| formula | symmetry | case | method | remark | result |
|---|---|---|---|---|---|
| SnGeMoO6 | P42nm | - | r2SCAN and HSE06 | - | highest polar longitudinal optical phonon frequency 775 cm-1 |
| orthorhombic HfMnSr2S5 | Cmc2_1 | - | DFT (r2SCAN) | without LO-TO splitting | highest Γ-point phonon frequency 358 cm-1 |
| rhombohedral Gd2(C3H2O6)3·6H2O | R32 | - | hybrid DFT (HSE06) | - | optical dielectric constant 2.33; n 1.53; n_max − n_min 0.038; R (below Eg) 0.043; electronic part of the polarisability (αel) 39.8 Å³ per formula unit |
| AgCd2GaS4 | Pmn21 | electrons | r2SCAN + SOC | - | 600 K Seebeck coefficient when doped to 1e+18 carriers per cubic centimeter -360 μV K⁻¹; 600 K Seebeck coefficient when doped to 1e+19 carriers per cubic centimeter -176 μV K⁻¹; 600 K Seebeck coefficient when doped to 1e+20 carriers per cubic centimeter -56 μV K⁻¹ |